Computed values

- CsRbLi4I6 [No. 12]: PBE conduction-band effective mass 0.32 m_0
- Ge2SbScTe5 [P3m1]: vdW-DF-C09 conduction-band effective mass 0.23 m_0
- columbite-type SnO2, under an applied pressure of 6 GPa: PW91 conduction-band effective mass 0.18 m_0; vs measured: SnO2 (P42/mnm) at ambient pressure: electron mass 0.3 m_e (density-of-states)
- ordered Hf0.25Zr0.75S2 [No. 115]: PBEsol (remark: doubtful) conduction-band effective mass 0.25 m_0
- Ba2Bi2Se5 [P-3m1]: LDA conduction-band effective mass 0.20 m_0
- TiZrGe2O8 [I-4m2], on the lattice of HfZrGe2O8: r²SCAN+rVV10 (remark: doubtful) conduction-band effective mass 4.24 m_0
- K2TaNbO6 [No. 123]: PBEsol (remark: doubtful) conduction-band effective mass 0.39 m_0
- BaSrTi2O6 [No. 123], uniaxially strained by +2.4% along [100], zero transverse strain: r2SCAN conduction-band effective mass 0.63 m_0